Computed values

Task: estimate the r²SCAN result for TaPd₈Au₂ [C2/m, #12].
Answer: abs(CQ) for Au 22.5 MHz and highest pure quadrupole resonance frequency of gold 12.9 MHz

Q: What does r²SCAN give for Sc₅Au₃ [P6₃/mcm, #193]?
A: The number of interstitial electrons per formula unit is 0.06.

Task: estimate the r2SCAN+rVV10 result for P4/mmm MnIr(112) on Cmcm Pd3S(001) (remark: the work of separation missed its lab check).
Answer: Φ(MnIr) − Φ(Pd₃S) -0.86 eV

Q: What does r2SCAN+rVV10 with HSE06 band edges give for Mn on In's site in chalcopyrite AgInSe2 [I-42d] (in the growth that favours it most) (remark: further charges may be stable)?
A: The defect formation energy E^f for a mid-gap Fermi level is 0.57 eV.

Task: estimate the r²SCAN result for Ti₆ZnSb [Pm3̄, #200].
Answer: Js 0.099 T and spin polarization at EF 8 %

Task: estimate the r2SCAN with HSE06 band edges result for W on Ta's site in AlTaO4 [I41md].
Answer: trap level Et − Ev (+1/0) 2.93 eV, trap depth Ec − Et (+1/0) 1.34 eV, trap level Et − Ev (0/−1) 3.92 eV and trap depth Ec − Et (0/−1) 0.35 eV

Task: estimate the r2SCAN with HSE06 band edges result for Li on Cd's site in MgCdO2 [R3m] (in the growth that favours it most) (remark: further charges may be stable).
Answer: defect formation energy E^f for a mid-gap Fermi level 1.13 eV

Q: What does r²SCAN give for BaAuGa₂ [R3̄m, #166]?
A: The EFG tensor eigenvalue Vzz for Au is 20.2 ×10²¹ V/m² and the gold electric field gradient (EFG) asymmetry parameter is 0.00.

Task: estimate the r2SCAN+U result for LaCoSeO₆ [P312, #149].
Answer: electron polaron effective mass 3.2 m_0 and m* (hole polaron) 12 m_0

Q: What does r²SCAN give for a neutral V_Ca center in Ca₂MgPd₂ [Immm, #71] (in the calcium-rich limit) (remark: ends as Mg on Ca's site beside a vacancy of Mg)?
A: The formation energy E_f is 1.85 eV.

Q: What does r²SCAN give for La3MgIn [Cmcm]?
A: The abs(CQ) for In is 28.8 MHz and the highest pure quadrupole resonance frequency of indium is 4.68 MHz.

Task: estimate the r²SCAN result for Y₃Ir₂PtZn₃ [P6̄2m, #189].
Answer: EFG tensor eigenvalue Vzz for Ir 23.6 ×10²¹ V/m², iridium electric field gradient (EFG) asymmetry parameter 0.00, abs(CQ) for Ir 467 MHz and highest pure quadrupole resonance frequency of iridium 233 MHz

Task: estimate the r2SCAN with HSE06 band edges result for a Biᵢ center in Bi₁₂SnO₂₀ [I23, #197] (remark: further charges may be stable).
Answer: trap depth Ec − Et (+3/+1) 0.95 eV

Task: estimate the r2SCAN+U+rVV10 result for K₂EuCuCl₆ [P1̄, #2].
Answer: computed Eg 0.00 eV

Q: What does r²SCAN give for NZP-type TlZr₂(PO₄)₃ (T/K = 300)?
A: The phonon frequency at 50% of cumulative κ_lat (grain size 100 nm) is 122 cm^-1.

Q: What does r2SCAN+rVV10 with HSE06 band edges give for orthorhombic FeSe₂ (001) on top of palmierite-type Ba₃P₂O₈ (0001)?
A: The Ev(FeSe₂) - Ev(Ba₃P₂O₈) is 0.76 eV and the Ec(FeSe₂) - Ec(Ba₃P₂O₈) is -4.74 eV.

Task: estimate the r²SCAN result for Y₆PtS₅ [C2/m, #12].
Answer: ħω of the lowest plasmon 12.75 eV and hyperbolic bandwidth 0.00 eV

Task: estimate the r²SCAN result for Ca3Au2Si3 [Cmcm].
Answer: EFG tensor eigenvalue Vzz for Au 50.8 ×10²¹ V/m², gold electric field gradient (EFG) asymmetry parameter 0.09, abs(CQ) for Au 672 MHz and highest pure quadrupole resonance frequency of gold 336 MHz

Task: estimate the HSE06 result for K₃Fe₂H₉ [P6₃/mmc, #194].
Answer: computed Eg 2.92 eV

Task: estimate the r2SCAN with spin–orbit coupling result for MgMn₄P₂ [Cmmm, #65].
Answer: MAE per unit volume 0.015 MJ/m³ and E_MCA 0.0024 meV per magnetic atom

Task: estimate the r2SCAN with hybrid band edges result for the interface between a-Al₀.₇Si₀.₃O₁.₂N₀.₃ and GaN (remark: a learned potential made the glass; this method missed its lab check).
Answer: VBO (hole barrier) 0.717 eV

Task: estimate the r2SCAN with spin–orbit coupling result for ThMn₄Al₈ [I4/mmm, #139].
Answer: MAE per unit volume -3.16 MJ/m³ and E_MCA -1.0 meV per magnetic atom

Q: What does r2SCAN+rVV10 give for AgBiMgTe3 [P21/m]?
A: The EFG tensor eigenvalue Vzz for Mg is -2.45 ×10²¹ V/m², the magnesium electric field gradient (EFG) asymmetry parameter is 0.12, the abs(CQ) for Mg is 11.8 MHz and the highest pure quadrupole resonance frequency of magnesium is 3.53 MHz.

Q: What does r2SCAN with spin–orbit coupling give for NiRh₆Ga [C2/m, #12]?
A: The MAE per unit volume is 0.19 MJ/m³ and the E_MCA is 0.13 meV per magnetic atom.

Q: What does HSE06 give for RbNaBiF₆ [P3̄1c, #163]?
A: The computed smallest direct band-gap energy Eg,dir is 1.58 eV and the computed band gap in the presence of spin-orbit coupling is 1.53 eV.

Q: What does r²SCAN give for SrAu2ZnSi [I-4m2]?
A: The abs(CQ) for Au is 241 MHz and the highest pure quadrupole resonance frequency of gold is 132 MHz.

Q: What does r2SCAN with spin–orbit coupling give for FeCo₃ [Imma, #74]?
A: The orbital moment μL of Fe for b-axis magnetisation is 0.051 Bohr magnetons and the orbital magnetic moment of iron with spins along the a axis is 0.051 Bohr magnetons.

Q: What does r2SCAN+rVV10 with HSE06 band edges give for a V_Ga center in InGaS₃ [Cmc2₁, #36] (remark: further charges may be stable)?
A: The trap level Et − Ev (−1/−2) is 1.73 eV and the trap depth Ec − Et (−1/−2) is 1.04 eV.

Task: estimate the r²SCAN result for gold-197 Mössbauer spectra of Dy₂Au₂Sn [P4₂/mnm, #136].
Answer: nuclear quadrupole splitting of Au -1.09 mm/s, EFG tensor eigenvalue Vzz for Au -10.3 ×10²¹ V/m² and gold electric field gradient (EFG) asymmetry parameter 0.03

Task: estimate the r²SCAN result for Ti–Al–P metallic glass (65 at.% Ti, 17 at.% Al and 18 at.% P) (remark: a learned potential made the glass; the density missed its lab check).
Answer: mean coordination by solid-angle shells 11.833 and mean bond length by solid-angle shells 2.829 Å

Q: What does r2SCAN with spin–orbit coupling give for conduction electrons in Sb₂TeSe₂ [R3m, #160] (remark: The undoped crystal's own electrons and holes change the coefficient by 10 μV/K or more up to 10¹⁹ per cm³ at 600 K and up to 10¹⁹ at 900 K, and the second set's often at heavier doping and lower temperature too. Those values, of which some even have their sign reversed, hang on the gap, and on giving electrons and holes the same relaxation time. r2SCAN usually makes a gap too narrow. HSE06 gives these bands a gap of 0.32 eV)?
A: The maximum PF/τ at room temperature is 12 ×10¹⁰ W/(m K² s).

Task: estimate the HSE06 with spin–orbit coupling result for 4H-Ge.
Answer: 300 K thermoelectric power (TEP) without doping -467 uV/K, 600 K thermoelectric power (TEP) without doping -309 uV/K and 900 K thermoelectric power (TEP) without doping -253 uV/K